Calculated properties

With DFT-r2SCAN, we obtain for trigonal Cd2SSe (P3m1) (remark: doubtful: it includes the strain energy of another functional's geometry) an energy relative to the ordered Pmc21 structure of 4.070 meV per atom.
Calculations on monoclinic PbSnS2 (P2_1/m) with DFT (LDA) (remark: doubtful: it includes the strain energy of another functional's geometry) yield an energy relative to the ordered Pmc21 structure of 13.56 meV per atom.
Calculations on monoclinic PtNiSi2 (Cc) with DFT-r2SCAN (remark: doubtful: it includes the strain energy of another functional's geometry) yield an energy relative to the ordered Pmc21 structure of 1.432 meV per atom.
Calculations on monoclinic Hg2SSe (Cc) with PBE+D3(BJ) (remark: doubtful: it includes the strain energy of another functional's geometry) yield an energy relative to the ordered Pmc21 structure of 2.062 meV per atom.
Calculations on InGaAsP (Cm) with DFT-PBE yield an energy relative to the ordered Pmc21 structure of 11.26 meV per atom.
Calculations on SnGeSe2 (Pmn21) (Pm order with 100% unlike pairs) with PET-OMat-S (machine-learned potential) (remark: doubtful: it includes the strain energy of another functional's geometry) yield an energy relative to the ordered Pmc21 structure of 3.225 meV per atom.